DFT results

With rSCAN, we obtain for a sheet of As2Se3 an IP of 5.28 eV.

Calculations on SnSi2O6 (C222) with rigid-ion Morse (force field) (remark: doubtful: the cell and its end members may not have kept one structure) yield an alloy formation enthalpy from the P6222 parent compounds SiO2 and SnO2 of 15.36 meV atom⁻¹.

With HSEsol, we obtain for a free-standing 2D crystal of Mo2NbSe6 (Cm) (1L) an electronic DOS in a window of about ±0.2 eV centered on the Fermi energy of 0.347 states/eV per atom.

Calculations on a (110) film of InGaAs2 (about 8 Å thick) with GGA-PBEsol yield an IP of 4.96 eV.